DFT results

Within r²SCAN, an interstitial oxygen atom (O_i) in Hf2TiN3 (I4/mmm) is found to have a lattice volume expansion due to a single oxygen interstitial of 11.1 Å3 and a net spin moment change of the simulation cell after inserting one oxygen atom of 0.00 μ_B.
Ti6Si2O (P-62m) was studied in r²SCAN, where its cell volume per atom equals 14.2 A^3/atom.
Y2Ni2In (Cmmm) was studied in r²SCAN, where its cell volume per atom equals 20.3 A^3/atom.
Zr3SiO8 (I-42m) (start: r²SCAN) was studied in GW (G0W0@r2SCAN), where its calculated energy band gap equals 6.19 eV.
Within r²SCAN, the (10-1) face of Ce3GeTe2 (C2/m) is found to have an E_vac − EF of 3.01 eV.
BiCrO3 (Pnma) was studied in r2SCAN+U+rVV10, where its mh* along the lightest direction equals 0.93 m_0, its mh* along the heaviest direction equals 1.75 m_0, its energy separation between the VBM and the opposite-spin valence band edge equals 0.00 eV and its energy separation between the highest and second-highest valence bands at the VBM k-point equals 0.23 eV.
Within r²SCAN, Y4TiN5 (I4/mmm) is found to have a cell volume per atom of 13.7 A^3/atom.
Within r2SCAN+rVV10, Tl16Hg7RuTe16 (P1) (remark: the magnetic order is undecided) is found to have a net magnetization of 0.05 μ_B/atom.
Within r²SCAN, Sr2YTaO6 (I4/m) is found to have a ρ_calc of 6.36 g/cm3, an energy above the convex hull of competing phases of 16 meV/atom and a cohesive energy of 6.73 eV per atom.
Cu8Ge (I4/mmm) was studied in r²SCAN, where its rigidity modulus equals 48 GPa and its Young modulus equals 130 GPa.
Sr3In2O6 (I4/mmm) was studied in HSE, where its net magnetization equals 0.00 μ_B/atom.
K2La2Ti3O10 (I4/mmm) was studied in r²SCAN, where its bulk modulus K equals 116 GPa.
Lu3Fe2Ge7 (Cmmm) was studied in r²SCAN, where its cell volume per atom equals 17.8 A^3/atom.
Within r²SCAN, YMg8Cu4 (I4/mmm) is found to have a ρ_calc of 3.74 g/cm3, an energy above the convex hull of competing phases of 38 meV/atom, a cohesive energy of 2.65 eV per atom and a DOS at the Fermi level of 0.50 per eV per atom.
Within r²SCAN, InGa3N4 (P-43m) is found to have a formation enthalpy of -0.46 eV per atom.
Within HSE06 with spin-orbit coupling where it matters, at 300 K, Ba2In2O5 (Ima2) is found to have a HSE06 electron DOS mass of 0.29 m_0.